When the [WOF₃(OH)(H₂O)]/[WOF₃(OH)(H₂O)]⁻ couple in aqueous solution is calculated with ωB97M-V/SMD//B3LYP-D4 with no outer waters and a literature proton hydration energy (remark: this method missed its lab check; the method's mean absolute error on like measurements is 0.49 V), the E⁰ vs. standard hydrogen electrode is -0.11 V.
We ran ωB97M-V/SMD//B3LYP-D4 with no outer waters and a literature proton hydration energy on the aqueous half-reaction [Cu(C₅H₇O₂)₂(H₂O)₂] + e⁻ ⇌ [Cu(C₅H₇O₂)₂]⁻ + 2 H₂O (ligand, in any protonation state: acetylacetonate) (remark: this method missed its lab check; the method's mean absolute error on like measurements is 0.49 V) and found that its E⁰ vs. standard hydrogen electrode is -0.30 V.
When the reduction of neutral [WOCl₂(OH)(H₂O)₂] to the monoanion [WCl₂(OH)₃(H₂O)]⁻ in water is calculated with ωB97M-V/SMD//B3LYP-D4 with no outer waters and a literature proton hydration energy (remark: this method missed its lab check; the method's mean absolute error on like measurements is 0.49 V), the E⁰ vs. standard hydrogen electrode is -0.49 V.
We ran PBE0-D3(BJ)/SMD//B3LYP-D4 with 12 explicit outer waters on the aqueous redox couple [TeO₂F₄]²⁻/[TeOF₄]²⁻, written as [TeO₂F₄]²⁻ + 2 H⁺ + 2 e⁻ ⇌ [TeOF₄]²⁻ + H₂O (remark: the method's mean absolute error on like measurements is 0.19 V) and found that its E⁰ vs. standard hydrogen electrode is 1.20 V.
When the aqueous half-reaction [Ru(NH3)3(H2O)4]⁴⁺ + e⁻ ⇌ [Ru(NH3)3(H2O)3]³⁺ + H2O is calculated with ωB97M-V/C-PCM//B3LYP-D4 with no outer waters and a literature proton hydration energy (remark: the same calculation in ωB97M-V/SMD missed its lab check), the E⁰ vs. standard hydrogen electrode is 3.83 V.
We ran LC-ωPBE-D3(BJ)/SMD//B3LYP-D4 with no outer waters on the aqueous [TiF(OH)₃(H₂O)₂]/[TiF(OH)₂(H₂O)₃] couple, [TiF(OH)₃(H₂O)₂] + H⁺ + e⁻ ⇌ [TiF(OH)₂(H₂O)₃] (remark: the same calculation in ωB97M-V/SMD missed its lab check; the method's mean absolute error on like measurements is 0.44 V) and found that its E⁰ vs. standard hydrogen electrode is -0.20 V.
When the aqueous half-reaction [WOF(OH)2(H2O)2] + e⁻ ⇌ [WF(OH)4(H2O)]⁻ is calculated with ωB97M-V/SMD//B3LYP-D4 with 12 explicit outer waters (remark: the method's mean absolute error on like measurements is 0.19 V), the E⁰ vs. standard hydrogen electrode is -1.20 V.
We ran ωB97M-V/C-PCM//B3LYP-D4 with no outer waters and a literature proton hydration energy on the single-electron reduction of [Cu(C₇H₆N₂)(H₂O)₅]²⁺ to [Cu(C₇H₆N₂)(H₂O)₂]⁺ with dissociation of 3 H₂O (aq) (ligand, in any protonation state: benzimidazole) (remark: the same calculation in ωB97M-V/SMD missed its lab check) and found that its E⁰ vs. standard hydrogen electrode is 1.02 V.
We ran ωB97M-V/SMD//B3LYP-D4 with 12 explicit outer waters plus a DLPNO-CCSD(T) correction found without them on the aqueous half-reaction [Sn(C6H4O2)(OH)4]²⁻ + 2 H⁺ + 2 e⁻ ⇌ [Sn(C6H4O2)(OH)2]²⁻ + 2 H2O (ligand, in any protonation state: catecholate) (remark: the method's mean absolute error on like measurements is 0.08 V) and found that its E⁰ vs. standard hydrogen electrode is -0.27 V.
When the aqueous half-reaction [VOF3(OH)(H2O)]⁻ + e⁻ ⇌ [VOF3(OH)]²⁻ + H2O is calculated with r2SCAN-D4/SMD//B3LYP-D4 with 12 explicit outer waters (remark: the method's mean absolute error on like measurements is 0.30 V), the E⁰ vs. standard hydrogen electrode is 0.26 V.
When the cathodic half-reaction [Cu(C₆H₁₂NO₄)(H₂O)₂]⁺ + e⁻ → [Cu(C₆H₁₂NO₄)(H₂O)] + H₂O in aqueous medium (ligand, in any protonation state: bicinate) is calculated with ωB97M-V/SMD//B3LYP-D4 with no outer waters and a literature proton hydration energy (remark: this method missed its lab check; the method's mean absolute error on like measurements is 0.49 V), the E⁰ vs. standard hydrogen electrode is 0.04 V.
When the [Mn(NH₃)₅(H₂O)]³⁺/[Mn(NH₃)₅(H₂O)]²⁺ redox couple in water is calculated with ωB97M-V/C-PCM//B3LYP-D4 with no outer waters and a literature proton hydration energy (remark: the same calculation in ωB97M-V/SMD missed its lab check), the E⁰ vs. standard hydrogen electrode is 1.56 V.
When the [Ru(C₁₀H₁₂N₂O₈)(H₂O)]⁻/[Ru(C₁₀H₁₂N₂O₈)(H₂O)]²⁻ redox couple in water (ligand, in any protonation state: ethylenediaminetetraacetate) is calculated with LC-ωPBE-D3(BJ)/SMD//B3LYP-D4 with no outer waters and a literature proton hydration energy (remark: the same calculation in ωB97M-V/SMD missed its lab check; the method's mean absolute error on like measurements is 0.44 V), the E⁰ vs. standard hydrogen electrode is -0.45 V.
We ran ωB97M-V/SMD//B3LYP-D4 with no outer waters and a literature proton hydration energy on the reduction [WOCl(OH)₃(H₂O)]⁻ + e⁻ → [WCl(OH)₅]²⁻ in water (remark: this method missed its lab check; the method's mean absolute error on like measurements is 0.49 V) and found that its E⁰ vs. standard hydrogen electrode is -1.39 V.
We ran LC-ωPBE-D3(BJ)/SMD//B3LYP-D4 with no outer waters on the aqueous half-reaction [VOF(OH)(H2O)3] + H⁺ + e⁻ ⇌ [VF(OH)2(H2O)3] (remark: the same calculation in ωB97M-V/SMD missed its lab check; the method's mean absolute error on like measurements is 0.44 V) and found that its E⁰ vs. standard hydrogen electrode is 0.53 V.
We ran ωB97M-V/C-PCM//B3LYP-D4 with no outer waters on the half-reaction [GeCl₂(OH)₃]⁻(aq) + 2 H⁺(aq) + 2 e⁻ → [GeCl₂(OH)]⁻(aq) + 2 H₂O (remark: the same calculation in ωB97M-V/SMD missed its lab check) and found that its E⁰ vs. standard hydrogen electrode is -0.03 V.
When the aqueous half-reaction [Cu(H₂PO₂)(H₂O)₅]⁺ + e⁻ → [Cu(H₂PO₂)(H₂O)₂] + 3 H₂O (ligand, in any protonation state: hypophosphite) is calculated with r2SCAN-D4/SMD//B3LYP-D4 with no outer waters and a literature proton hydration energy (remark: the same calculation in ωB97M-V/SMD missed its lab check; the method's mean absolute error on like measurements is 0.26 V), the E⁰ vs. standard hydrogen electrode is 0.20 V.
We ran r2SCAN-D4/SMD//B3LYP-D4 with no outer waters on the aqueous half-reaction [VO₂F₃]²⁻ + H⁺ + e⁻ ⇌ [VOF₃(OH)]²⁻ (remark: the same calculation in ωB97M-V/SMD missed its lab check; the method's mean absolute error on like measurements is 0.26 V) and found that its E⁰ vs. standard hydrogen electrode is 0.18 V.
We ran ωB97M-V/C-PCM//B3LYP-D4 with no outer waters and a literature proton hydration energy on the aqueous half-reaction [TiF4(H2O)2] + e⁻ ⇌ [TiF4(H2O)2]⁻ (remark: the same calculation in ωB97M-V/SMD missed its lab check) and found that its E⁰ vs. standard hydrogen electrode is -0.31 V.
When the aqueous redox couple [Cu(C₆H₄O₂)₂]²⁻/[Cu(C₆H₄O₂)₂]³⁻, written as [Cu(C₆H₄O₂)₂]²⁻ + e⁻ ⇌ [Cu(C₆H₄O₂)₂]³⁻ (ligand, in any protonation state: catecholate) is calculated with ωB97M-V/C-PCM//B3LYP-D4 with no outer waters and a literature proton hydration energy (remark: the same calculation in ωB97M-V/SMD missed its lab check), the E⁰ vs. standard hydrogen electrode is -1.68 V.